First-principles data

At the SOGGA level, the (1 1 0) surface plane of Ti3Nb2Ru5 (space group P4/mmm, no. 123) (8.7 Å thick film) (remark: doubtful: it includes the strain energy of another functional's geometry) shows a surface energy σ of 2.7 J/m2.
According to MACE-MPA-0+D3(BJ) (machine-learned potential), the (11-20) surface plane of Al2PSb (space group R3m, no. 160) (10.3 Å thick film) has a surface energy σ of 0.7 J/m2.